DFT results

hexagonal MgCa5Se6 [P-62m] by MS1 (remark: doubtful: the cell and its end members may not have kept one structure) -> excess enthalpy over a mechanical mixture of P63mc MgSe and P63mc CaSe 29.21 meV per atom